Simulation summary

With r2SCAN meta-GGA, we obtain for the asymmetric 85° grain boundary (1 -1 0 1)/(-5 6 -1 -7) in hcp Ru an excess volume per area, ΔV/A of 0.22 angstrom and a minimum Ru-Ru distance of 2.41 angstrom.
With optB88-vdW//r²SCAN+rVV10, we obtain for the reaction GaMe3 → C3H8Ga* + H* (by C-H scission; GaMe3 = trimethylgallium) at a full inhibitor layer of butanethiol (bound by BuSH → C4H9S* + ½ H2; 5.9 per nm²), less one molecule per cell, on bare molybdenum(110) (supercell area of 1.54 nm²) (remark: not checked against measurements; the top may be a constrained point on the way into the layer) a saddle-point energy relative to the isolated reactants of 0.57 eV and a shift of the transition-state energy by the inhibitor, inhibited less uninhibited surface, each at its best site of 1.65 eV.
With DFT-LDA, we obtain for Al-doped polar orthorhombic Hf0.5Zr0.5O2 (Pca2₁) with Al on 6.25% of cation sites and charge-compensating vacancies on 1.56% of O sites (Hf15Zr15Al2O63 SQS (one configuration), (001) film strained biaxially by -3%, collective polarization reversal with role reversal of polar and spacer layers) (remark: the same calculation in r2SCAN+rVV10 missed its lab check; real films switch at far lower fields) an intrinsic coercive field from the maximum slope of the switching path, forward of 8.7 MV/cm and a backward intrinsic coercive field (maximum-slope estimate from the switching path) of 5.1 MV/cm.
Calculations on an O atom (bonded to 3 In and 1 Zn; 2.81 Å from the defect) at an O vacancy holding one H (charge +1; as H on metal; the missing O was bonded to 2 In and 1 Zn; nearest metals In at 2.0 Å, In at 2.1 Å, Zn at 2.2 Å, Zn at 3.1 Å and Ga at 3.2 Å) in low-density amorphous structure of InGaZnO4 at 5.24 grams per cubic centimetre with LAK on r²SCAN geometries (remark: such values missed their lab check; a learned potential made the glass) yield a ¹⁷O NMR quadrupolar coupling parameter C_Q of 2.10 MHz.
With r²SCAN on r²SCAN+rVV10 geometries, we obtain for an N atom (in C6H17HfN2Se; bonded to 2 C and Hf; one of 2 alike) of the adsorbed product of the step O-Hf(NEtMe)3* + H2Se → O-Hf(NEtMe)2(SeH)* + HNEtMe (earlier: Hf(NEtMe)4 binds at O-H and loses NEtMe as HNEtMe) on α-cristobalite SiO2 (101) with silanol number αOH = 4.9 nm⁻² (single silanols) (at a coverage of 0.61/nm²) (remark: the product may have lower forms) a ground-state partial charge on N from Bader analysis of -1.27 e, a Bader charge on N in the core-hole state, including the charge of the hole of -1.19 e and a number of electrons gained by the adsorbate on core-hole formation from Bader analysis, which overestimates the charge transfer of 0.12.
Calculations on a surface O atom (bonded to 5 Al; 2.2 Å below the adsorbate-free surface's top heavy atom) beside reacted ZnEt2 (split into C2H5Zn (on O) and C2H5 (on Al)) on clean (0001)-oriented α-Al2O3 surface (at a coverage of 0.73/nm²) with HSE06 ΔSCF on r²SCAN+rVV10 geometries (remark: its lab check passed, but had no case like this; other products may be lower) yield an O 1s binding energy (referenced to the vacuum level of the adsorbate-free surface, calibrated to one measured line) of 535.61 eV and an O 1s chemical shift referenced to the substrate's own O 1s line of 0.37 eV.
Calculations on the second transition state in the aqueous cleavage of the Ge-Ge bond of GeF3-GeH3 (a cluster model of germanium) by F⁻ (3 further explicit waters, etchant at 1 mol/L, associative path; at this point: Ge-O forms) with ωB97M-V/SMD//B3LYP-D4 yield a WBI(Ge–Ge_leaving) of 0.90, a charge of the central Ge in Knizia's intrinsic atomic orbital scheme of 1.48 e, an IAO-derived partial atomic charge on the Ge being displaced of 0.26 e and a Wiberg bond order of the Ge–O bond being formed of 0.13.
With ωB97M(2)//PBE0-D3(BJ), we obtain for the gas-phase reaction Hf(OSiMe3)4 → Hf(OSiMe3)3 + OSiMe3 (remark: not checked against measurements) a BDE_298 of 585.2 kJ/mol.
With HSE06 hybrid DFT, we obtain for beryllium- and hafnium-codoped wurtzite AlN, with 8.33% and 8.33% of cation sites occupied, respectively (zero pressure, one Al40Be4Hf4N48 SQS) (remark: the same calculation in r2SCAN+rVV10 missed its lab check) a high-frequency relative permittivity ε∞ perpendicular to c of 4.42 and a high-frequency dielectric constant parallel to the c axis of 4.66.
With r2SCAN meta-GGA, we obtain for W on Au's site at the intrinsic stacking fault on (111) in Au [Fm-3m] a magnetic moment of W at the site nearest the fault plane of 1.35 Bohr magnetons and a m_W away from the fault (bulk-like site) of 1.21 Bohr magnetons.
Calculations on rutile-structured TiO2 with Ti-site Hf substitution (3 in 8 f.u.) (one quasi-random cell, stress-free, space group Imm2, the ideal rutile cell's axes a ≤ b, single domain at 0 K and fixed strain) with DFT (PBEsol) (remark: the same calculation in r2SCAN+rVV10 missed its lab check; the cell is polar, so this may be a frozen ferroelectric's response; undoped rutile TiO2 comes out much too soft) yield an effective dielectric constant along the c axis over a ±1 MV/cm field range of 85.3, an induced polarization along c at 1 MV/cm of 7.46 μC/cm2 and a stored energy density at 1 MV/cm along the c axis of 3.72 J/cm³.
With r2SCAN meta-GGA, we obtain for a-Ga-Zn-O (Ga:Zn = 5:1) containing an H_i defect (OH species in charge state -1, O–Ga bond length 1.88 Å, O–Zn bond length 2.20 Å, nonbonded H···O 2.08 Å to the next O) (remark: a learned potential made the glass; this method's wavenumbers just missed their lab check) an O-H stretching vibration wavenumber without anharmonic correction of 3751 cm⁻¹, an O–H bond length of 0.964 angstrom and a Bader charge on H of 0.59 e.